Computed values

## CdHgZnTe3 in P3m1, (11-20) surface, 4.5 Å film
PBEsol results
electron affinity χ: 3.4 eV

## CsGaS2-mC16 in C2/c, (001) surface, 11.0 Å film
PBE results
electron affinity χ: 2.6 eV

## FeBr3 in No. 148, freestanding sheet, number of layers: 2
HSE06 results
electron affinity χ: 5.4 eV

## GeBiSbTe4 in No. 160, freestanding sheet, layer count 1
rev-vdW-DF2 results
electron affinity χ: 4.4 eV